Computed values

crystal & expt. & method & formation energy per atom [eV/atom] \\
\hline
alpha-SnO & formation enthalpy = -286 kJ/mol (tetragonal) & r²SCAN & -1.36 \\